Calculated properties

DFT-r2SCAN predicts that Nb3O2 [#123] has an energy of formation of -1.53 eV per atom.

DFT-r2SCAN gives Be2Os2Si [#139] a volume of 11.4 Å³ per atom.

DFT-r2SCAN predicts that FeB-type HfSi [Pnma] has a shear modulus of 104 GPa and a Young's modulus of 255 GPa.

r2SCAN+U+rVV10 gives MgCoWCl7 [C2/m] a density of 3.77 g/cm³ and an energy above competing phases of 18 meV/atom.